Os/Ru(0001) (ε = −1%, T = 50 °C, p = 5 Pa) was studied in RPBE, where its lowest energy of exchange with the subsurface layer equals -0.10 eV, its E_a(O + H) equals 1.63 eV and its OH + H reaction barrier equals 0.71 eV.

Within RPBE, Pt₃Ge-coated ruthenium (0001) at 250 °C under a strain of −1.5% is found to have a lowest energy of exchange with the subsurface layer of 1.15 eV.

Rh/Ir(111) (ε = −0.3%, T = 110 °C, p = 100 Pa) was studied in our DFT code (PBE), where its lowest energy of exchange with the subsurface layer equals -0.02 eV, its E_a(O + H) equals 1.04 eV, its OH + H reaction barrier equals 0.80 eV and its log10 t_clean (t_clean in seconds) equals -0.12.

Within our DFT code (PBE), Au3Ag/Ir(111), 200 °C, 1000 Pa is found to have a lowest energy of exchange with the subsurface layer of 1.44 eV, an E_a(O + H) of 0.57 eV, an OH + H reaction barrier of 0.31 eV and a log10 t_clean (t_clean in seconds) of 3.13.

the Pt overlayer on Ir/Ru(0001) (−1.5% applied strain, 300 °C, 10000 Pa) was studied in VASP (RPBE), where its lowest energy of exchange with the subsurface layer equals 0.56 eV, its E_a(O + H) equals 0.98 eV, its OH + H reaction barrier equals 0.48 eV and its log10 t_clean (t_clean in seconds) equals -2.93.

Cu/Rh(111) at 100 °C and 10000 Pa was studied in our DFT code (PBE), where its lowest energy of exchange with the subsurface layer equals 0.37 eV, its E_a(O + H) equals 1.14 eV and its log10 t_clean (t_clean in seconds) equals 1.48.

Pt₃Cu-coated ruthenium (0001) at 250 °C under a strain of −1.7% was studied in VASP (RPBE), where its lowest energy of exchange with the subsurface layer equals 0.81 eV, its E_ads,CO equals -1.14 eV, its stretching frequency ν(M–CO) at the on-top site equals 480 cm-1 and its C–O stretching frequency of atop CO equals 2075 cm-1.

the Ru₃Pt overlayer on Os(0001) (50 °C, 1000 Pa) was studied in VASP (RPBE), where its lowest energy of exchange with the subsurface layer equals 0.28 eV, its E_a(O + H) equals 1.33 eV, its OH + H reaction barrier equals 1.10 eV and its log10 t_clean (t_clean in seconds) equals 6.79.

Cu₃Rh on Co/Rh(111) with an applied strain of −2% was studied in VASP (RPBE), where its lowest energy of exchange with the subsurface layer equals 0.55 eV, its energy of adsorbed OH above the scaling-relation value equals -0.10 eV, its η(ORR) equals 1.18 V and its hydrogen evolution overpotential equals 0.07 V.

Within VASP (RPBE), Os(0001) at +1.5% strain, 75 °C, 100 Pa is found to have a lowest energy of exchange with the subsurface layer of 0.00 eV, an E_a(O + H) of 1.52 eV, an OH + H reaction barrier of 1.00 eV and a log10 t_clean (t_clean in seconds) of 8.31.

Within VASP (RPBE), Pt/Co/Ru(0001) at −1% strain, 400 °C, 10000 Pa is found to have a lowest energy of exchange with the subsurface layer of 0.44 eV, an E_a(O + H) of 0.86 eV, an OH + H reaction barrier of 0.26 eV and a log10 t_clean (t_clean in seconds) of -0.16.

Within RPBE, Cu(111) at −1.5% strain, 250 °C, 200 Pa is found to have a lowest energy of exchange with the subsurface layer of 0.00 eV and an E_a(O + H) of 1.04 eV.

Within RPBE, Rh₃Au/Re/Ir(111) under −1.5% strain at 110 °C is found to have a lowest energy of exchange with the subsurface layer of 0.96 eV.

Pt₃Ga/Re/Ru(0001) under +2% strain at 250 °C was studied in VASP (RPBE), where its lowest energy of exchange with the subsurface layer equals 1.62 eV, its E_ads,CO equals -0.930 eV, its stretching frequency ν(M–CO) at the on-top site equals 438 cm-1 and its C–O stretching frequency of atop CO equals 2065 cm-1.

Pt₃Sn on Re/Ir(111) at a temperature of 150 °C was studied in RPBE, where its lowest energy of exchange with the subsurface layer equals 1.61 eV.

Rh(111), 100 °C, 100 Pa was studied in our DFT code (PBE), where its lowest energy of exchange with the subsurface layer equals 0.00 eV, its E_a(O + H) equals 1.09 eV, its OH + H reaction barrier equals 0.79 eV and its log10 t_clean (t_clean in seconds) equals 0.84.